First-principles data

Task: estimate the r²SCAN + spin-orbit coupling result for Fe2GeO5 in Cmcm.
Answer: orbital moments (spins along c, Fe) 0.017 μB and orbital moments (spins along [3 −4 0], Fe) 0.016 μB

Q: What does r²SCAN + spin-orbit coupling give for Co3PdPt4 in Cmmm?
A: The orbital moments (spins along a, Pd) is -0.002 μB and the orbital moments (spins along c, Pd) is 0.003 μB.

Q: What does r²SCAN + spin-orbit coupling give for MnFrAtO6 in P312?
A: The orbital moments (spins along [−0.04 0 1], Mn) is -0.019 μB and the orbital moments (spins along [1 0 0.02], Mn) is -0.018 μB.

Q: What does r²SCAN + spin-orbit coupling give for Mn4VTa5 in P4/mmm?
A: The orbital moments (spins along c, V) is -0.070 μB and the orbital moments (spins along a, V) is -0.058 μB.

Task: estimate the r²SCAN + spin-orbit coupling result for Ga2Pd6Ni in Fmmm.
Answer: orbital moments (spins along c, Ni) 0.081 μB

Task: estimate the r²SCAN + spin-orbit coupling result for Cd3MnTe4 in Pmm2.
Answer: orbital moments (spins along b, Mn) 0.026 μB and orbital moments (spins along c, Mn) 0.025 μB

Q: What does r²SCAN + spin-orbit coupling give for MnPt2Ag in P4/mmm?
A: The orbital moments (spins along c, Mn) is 0.037 μB and the orbital moments (spins along b, Mn) is 0.037 μB.

Q: What does r²SCAN + spin-orbit coupling give for In5Ir6Mn in Cmmm?
A: The orbital moments (spins along b, Mn) is 0.042 μB and the orbital moments (spins along a, Mn) is 0.045 μB.